HSE predicts that orthorhombic Li$_4$OBrCl (Cmcm) has an average bond length from Cl to its 9 closest atoms of 2.748 Å.